DFT results

Within DFT-r2SCAN, tetragonal AsAuHgPd₄ [P4/mmm] is found to have a magnitude of the Hg quadrupole coupling constant of 19.3 MHz and a highest ν_NQR(Hg) of 9.63 MHz.
Mg2MnSe3 [Imm2] was studied in r²SCAN+rVV10, where its rms displacement of Se along the a axis at 298 K equals 0.120 Å, its √⟨u_b²⟩ of Se at 298 K equals 0.118 Å and its root mean square atomic displacement (Se, ∥ c, 298 K) equals 0.124 Å.